Simulation summary

| crystal | functional | shortest interfacial Hf–Si bond, adsorbate Hf to surface Si [Å] | shortest bond between an Hf atom of the adsorbate and an Hf atom of the surface [Å] | shortest interfacial C–Si bond, adsorbate C to surface Si [Å] | shortest interfacial C–Hf bond, adsorbate C to surface Hf [Å] | shortest interfacial H–Hf bond, adsorbate H to surface Hf [Å] | max. Hf-C bond length (adsorbate) [Å] |
|---|---|---|---|---|---|---|---|
| Hf(CH2)(CH3)Cp2 adsorbed on Si-terminated HfSi(210) (axes b < c < a) | rev-vdW-DF2 | 2.83 | 3.71 | 1.92 | 2.45 | 2.19 | 2.57 |